- 4H-silicon carbide, Hg incorporated on the Si sublattice (Hg<sub>Si</sub>), 4H polytype, charge -1, spin 1/2, on the hexagonal site of Si, about C1 symmetry, nucleus: Si with 4 C at 1.84 to 1.90 Å, 1.84 Å from the atom with the most spin, mean of 2 alike: r2SCAN on HSE06 geometries (remark: the isotropic part lacks core polarization) A<sub>iso</sub>(²⁹Si) 19.5 MHz, ²⁹Si dipolar hyperfine coupling T (A∥ = a<sub>iso</sub> + 2T) -0.22 MHz
- c-silicon, Ni-Ga pair (Ni<sub>i</sub>–Ga<sub>Si</sub>), charge 0, spin 1/2, about Cs symmetry, nucleus: Si with 4 Si at 2.36 Å, 5.88 Å from the atom with the most spin, mean of 2 alike: DD-PBE0 on HSE06 geometries (remark: the isotropic part lacks core polarization) A<sub>iso</sub>(²⁹Si) -9.18 MHz, ²⁹Si dipolar hyperfine coupling T (A∥ = a<sub>iso</sub> + 2T) -2.57 MHz